{"formula": "Sr2MgSn2", "sg": "C2/m", "xc": "DFT-r2SCAN", "elastic constant (C11) [GPa]": 54.7, "elastic constant (C12) [GPa]": 26.3, "elastic constant (C13) [GPa]": 20.5, "elastic constant (C22) [GPa]": 78.9, "elastic constant (C23) [GPa]": 14.4, "elastic constant (C33) [GPa]": 81.6}
{"formula": "W4Pt5Cu", "sg": "P4/mmm", "xc": "DFT-r2SCAN", "nearest neighbours (Pt–Cu) [Å]": 2.68, "nearest neighbours (Pt–Pt) [Å]": 2.73, "nearest neighbours (W–Pt) [Å]": 2.73, "nearest neighbours (W–W) [Å]": 2.73}